Computed values

Calculations on Ni43Au14Al2 (P-3) with r2SCAN yield a crystallographic density Dx of 12.15 g/cc, an energy above the lowest-energy combination of other phases of 49 meV atom⁻¹ and a cohesion energy of 4.33 eV per atom. Calculations on Mg8TiHg7 (Pmm2) with r2SCAN yield an average volume per atom of 20 Å^3/atom. With DD-r2SCANH with spin-orbit coupling, we obtain for MgIn10Se10S6 (R3m) an excess of the smallest direct bandgap over the fundamental bandgap at the DD-r2SCANH level of 0.00 eV. Calculations on TiTa4N5 (P-62m) with r2SCAN yield an average volume per atom of 11 Å^3/atom.